r2SCAN meta-GGA gives HfLu₃N₄ (Cmmm) a modulus of rigidity of 169 GPa and a modulus of elasticity in tension of 401 GPa.
r2SCAN meta-GGA gives CoMnSi₃ (Pbcn) a volumetric mass density of 5.54 g/cc, a formation energy ΔEcp relative to the most competing phases of 108 meV per atom and a cohesive energy Ec of 4.66 eV/atom.
r2SCAN meta-GGA gives LuHO (Pnma) a maximum directional lattice thermal conductivity at 300 K from the Boltzmann transport equation with r2SCAN of 13.57 W/(m·K).
r2SCAN meta-GGA predicts that NF₇C (Cm) has a calculated smallest valence-to-conduction band separation at the same k-point of 7.74 eV.
Boltzmann equation in PBEsol gives BiBa₃N (R3̄m) (temperature: 300) a phonon ⟨Γ/ω⟩ at 300 K (PBEsol, BTE) of 13.13 %.
r2SCAN+rVV10 gives Ba₃SiTe₅ (Pnma) an incompressibility of 30 GPa.
r2SCAN+D4 gives W₃Se₂S₄ (P3̄m1) a formation energy from the elements of -0.81 eV/atom.
r2SCAN+rVV10 predicts that Ga7AlSb4As4 (Pm) has an incompressibility of 64 GPa.